DFT results

compound & symmetry & case & functional & remark & result & expt. \\
\hline
CaBi2 & Cmcm & (001) surface, 6.8 Å film & GGA-PBEsol & - & density of states N(E) averaged over approximately E_F ± 0.2 eV 0.962 states/eV per atom & - \\
(11-20)-oriented aluminum nitride surface & - & 4.7 Å thick film & r²SCAN+D4 & - & theoretical band gap 2.60 eV & bulk AlN (wurtzite, P63mc): band gap 6.2 eV (300 K, direct) \\
(100)-oriented Ga2AlSb3 surface & Imm2 & 8.7 Å thick film & optB88-vdW & - & IP 4.67 eV & - \\
ZrO2 & P42/nmc & (100) surface, 9.0 Å film & SevenNet-l3i5 (machine-learned potential) & - & surface energy γ 1.27 J m-2 & ZrO2 (tetragonal, P42/nmc): mean surface energy 0.9 J/m² (nanostructure, surface enthalpy, nanocrystalline samples, area from XRD crystallite size, oxide melt solution calorimetry) \\
(001)-oriented copper(I) sulfide surface & P4_32_12 & 7.8 Å thick film & r2SCAN meta-GGA & - & theoretical min. direct gap 1.491 eV & Cu2S (γ): smallest direct gap 1.83 eV (film, 300 K, transmission and reflection) \\
(11-20)-oriented YTaC2 surface & R-3m & 4.9 Å thick film & RPBE & - & density of states N(E) averaged over approximately E_F ± 0.2 eV 0.499 states/eV per atom & - \\
(100)-oriented Hg5Se4Te surface & I-4m2 & 6.6 Å thick film & GGA-PBEsol & - & surface energy γ 0.22 J m-2 & - \\
Al2SbAs & P-4m2 & P atom occupying an As lattice site, 1/8 substitution & PET-MAD-S 1.6 (machine-learned potential) & - & ΔE_sub -0.06 eV & - \\
PtSSe & P-3m1 & neutral interstitial S, 24-atom simulation cell, with respect to the elemental phases & PBE+D3(BJ) & - & defect formation energy 2.59 eV & - \\
(110)-oriented half-Heusler MnNiAs surface & - & 6.0 Å thick film & DFT-LDA & doubtful: it includes the strain energy of another functional's geometry & surface energy γ 1.84 J m-2 & - \\
Tl3InS4 & I422 & - & vdW-DF & doubtful: the cell and its end members may not have kept one structure & excess enthalpy over a mechanical mixture of I4/mcm TlS and I4/mcm InS 98.49 meV atom⁻¹ & - \\
SnPbSSe & - & sheet & GGA-PBEsol & - & E_vac − E_CBM 3.19 eV & - \\